Crystal  Symmetry  Method  Net moment [μB/atom]
EuNiAl4Si2 (europium nickel aluminum silicide)  P4/mmm  DFT-r2SCAN  0.86